Computed values

mBEEF predicts that a neutral Rb interstitial in Rb2LiCdF6 (Fm-3m) (40-atom cell) (remark: doubtful: the average over energy may be far from the value at the Fermi level itself, and can even change the other way) has a density of states within about 0.4 eV of the Fermi level of 0.546 states/eV per atom. optB88-vdW predicts that a neutral vacant Sc site (next to 2 C and 1 O) in Sc8C3Se4O (R-3m) (calculated in a cell of 32 atoms) has a density of states within about 0.4 eV of the Fermi level of 0.161 states/eV per atom. r2SCAN gives a Sb substitutional on Fe in CsCl-type FeSi (1/16 substitution) a density of states within about 0.4 eV of the Fermi level of 0.422 states/eV per atom, a spin polarisation near the Fermi level of 50.56 %, a net spin moment of the cell of 2.925 μB and a largest spin moment on one atom of 0.776 μB. SOGGA predicts that Sr2Cu (C2/m) has a density of states within about 0.4 eV of the Fermi level of 0.827 states/eV per atom. PBEsol predicts that a S substitutional on Se in Ba4BiSe2 (I41/amd) (1/8 substitution) has a density of states within about 0.4 eV of the Fermi level of 0.664 states/eV per atom. optB88-vdW predicts that MgLaSn (P31m) has a density of states within about 0.4 eV of the Fermi level of 0.748 states/eV per atom. TASK predicts that TiPdGe (P-62m) has a density of states within about 0.4 eV of the Fermi level of 0.515 states/eV per atom. vdW-DF3-opt1 predicts that a Zn substitutional on Ni in MoNi2Cu (P4/mmm) (1/16 substitution) has a density of states within about 0.4 eV of the Fermi level of 0.757 states/eV per atom. HSEsol gives a Hf substitutional on Ti (site 2 of 3) in Ti3TaAl2C2 (P3m1) (1/12 substitution) a density of states within about 0.4 eV of the Fermi level of 0.262 states/eV per atom. SG4 predicts that a neutral Ag-on-Ga antisite defect in Pt2AgGa (P4/mmm) (calculated in a cell of 32 atoms) has a density of states within about 0.4 eV of the Fermi level of 0.276 states/eV per atom. HSE06 predicts that Hf6ZrN7 (C2/m) has a density of states within about 0.4 eV of the Fermi level of 0.267 states/eV per atom. BEEF-vdW gives La2Pt4CuSi3 (C222) a density of states within about 0.4 eV of the Fermi level of 0.534 states/eV per atom. r2SCAN gives Se substituting for As (next to 1 As and 5 In) in InGaAs2 (Amm2) (1 in 24) (remark: doubtful: the cells may differ in a second way, such as a distortion that only some of them made, so their differences needn't come from the stated change) a density of states within about 0.4 eV of the Fermi level of 0.301 states/eV per atom. PBEsol gives neutral N at an interstitial site in LaScC (Pmmn) (calculated in a cell of 36 atoms) a density of states within about 0.4 eV of the Fermi level of 0.854 states/eV per atom. PBEsol gives Y21Se13Cl (P3) a density of states within about 0.4 eV of the Fermi level of 0.718 states/eV per atom. HSEsol predicts that a neutral N self-interstitial in TaVN (P3m1) (calculated in a cell of 27 atoms) has a density of states within about 0.4 eV of the Fermi level of 0.417 states/eV per atom.